Crystal & Symmetry & Functional & Result \\
\hline
Ir1 Na2 O6 Rb3 & C2/m & DFT-r2SCAN & absolute value of eQV_zz/h at the iridium nucleus 126 MHz; maximum iridium nuclear quadrupole resonance (NQR) frequency 66.8 MHz \\
C14H20AuNS & P-1 & r²SCAN+rVV10 & absolute value of eQV_zz/h at the gold nucleus 1010 MHz; maximum gold nuclear quadrupole resonance (NQR) frequency 507 MHz \\
Sc2Au2Ga & P4/mbm & DFT-r2SCAN & absolute value of eQV_zz/h at the gold nucleus 219 MHz; maximum gold nuclear quadrupole resonance (NQR) frequency 126 MHz \\
Ag1 C1 Ir1 La2 & P4/mmm & DFT-r2SCAN & absolute value of eQV_zz/h at the iridium nucleus 1362 MHz; maximum iridium nuclear quadrupole resonance (NQR) frequency 681 MHz \\
Au2 K1 Sb2 U1 & P-3m1 & r²SCAN+rVV10 & absolute value of eQV_zz/h at the gold nucleus 428 MHz; maximum gold nuclear quadrupole resonance (NQR) frequency 214 MHz \\
Na2Au2UTe4 & C2/m & r²SCAN+rVV10 & absolute value of eQV_zz/h at the gold nucleus 94.3 MHz; maximum gold nuclear quadrupole resonance (NQR) frequency 47.9 MHz \\
As4 Au1 La2 Pd3 & P-4m2 & DFT-r2SCAN & absolute value of eQV_zz/h at the gold nucleus 14.4 MHz; maximum gold nuclear quadrupole resonance (NQR) frequency 7.20 MHz \\
B2 Lu1 Os1 & Pnma & DFT-r2SCAN & absolute value of eQV_zz/h at the osmium nucleus 352 MHz; maximum osmium nuclear quadrupole resonance (NQR) frequency 189 MHz; Vzz(B) 0.41 ×10²¹ V/m² \\
CuHg2NiF8 & P-1 & r²SCAN+U & absolute value of eQV_zz/h at the mercury nucleus 62.2 MHz; maximum mercury nuclear quadrupole resonance (NQR) frequency 31.7 MHz \\
Al1 Au1 Ba1 In2 & I4mm & DFT-r2SCAN & absolute value of eQV_zz/h at the gold nucleus 131 MHz; maximum gold nuclear quadrupole resonance (NQR) frequency 65.7 MHz \\
C15H12AuNO2 & P-1 & r²SCAN+rVV10 & absolute value of eQV_zz/h at the gold nucleus 1227 MHz; maximum gold nuclear quadrupole resonance (NQR) frequency 615 MHz \\
Sc2HfIr3 & P4/mmm & DFT-r2SCAN & absolute value of eQV_zz/h at the hafnium nucleus 244 MHz; maximum hafnium nuclear quadrupole resonance (NQR) frequency 52.3 MHz \\
La6PdAu2 & P21/c & DFT-r2SCAN & absolute value of eQV_zz/h at the gold nucleus 267 MHz; maximum gold nuclear quadrupole resonance (NQR) frequency 151 MHz \\
Au4 Cu4 Ga1 & I4/mmm & DFT-r2SCAN & absolute value of eQV_zz/h at the gold nucleus 93.1 MHz; maximum gold nuclear quadrupole resonance (NQR) frequency 46.6 MHz \\
Au2 Ba8 Ni1 Zn1 & P2/m & DFT-r2SCAN & absolute value of eQV_zz/h at the gold nucleus 28.6 MHz; maximum gold nuclear quadrupole resonance (NQR) frequency 14.9 MHz; Zn quadrupolar asymmetry parameter ηQ 0.67 \\
Cs2Rb3IrO6 & C2/m & DFT-r2SCAN & absolute value of eQV_zz/h at the iridium nucleus 317 MHz; maximum iridium nuclear quadrupole resonance (NQR) frequency 160 MHz \\
Al1 Ca8 Ga2 & C2/m & DFT-r2SCAN & absolute value of eQV_zz/h at the aluminum nucleus 3.79 MHz; maximum aluminum nuclear quadrupole resonance (NQR) frequency 1.11 MHz \\
Mn1 O8 Os2 & P-1 & r²SCAN+rVV10 & absolute value of eQV_zz/h at the osmium nucleus 314 MHz; maximum osmium nuclear quadrupole resonance (NQR) frequency 160 MHz \\
Al1 Hf1 La1 Pt2 & I-4m2 & DFT-r2SCAN & absolute value of eQV_zz/h at the hafnium nucleus 1330 MHz; maximum hafnium nuclear quadrupole resonance (NQR) frequency 285 MHz; Vzz(Pt) 31.7 ×10²¹ V/m²; Pt quadrupolar asymmetry parameter ηQ 0.37 \\
Ir3 Sr1 Zn2 & P6/mmm & DFT-r2SCAN & absolute value of eQV_zz/h at the iridium nucleus 463 MHz; maximum iridium nuclear quadrupole resonance (NQR) frequency 234 MHz \\
Ir1 O12 Sc6 & R-3 & DFT-r2SCAN & absolute value of eQV_zz/h at the iridium nucleus 162 MHz; maximum iridium nuclear quadrupole resonance (NQR) frequency 80.9 MHz \\
MgHg2Cl6 & P-1 & r²SCAN+rVV10 & absolute value of eQV_zz/h at the mercury nucleus 351 MHz; maximum mercury nuclear quadrupole resonance (NQR) frequency 176 MHz \\
MnPd6Au & P4/mmm & DFT-r2SCAN & absolute value of eQV_zz/h at the gold nucleus 18.5 MHz; maximum gold nuclear quadrupole resonance (NQR) frequency 9.26 MHz \\
CaAu2SnS4 & I222 & r²SCAN+rVV10 & absolute value of eQV_zz/h at the gold nucleus 657 MHz; maximum gold nuclear quadrupole resonance (NQR) frequency 329 MHz \\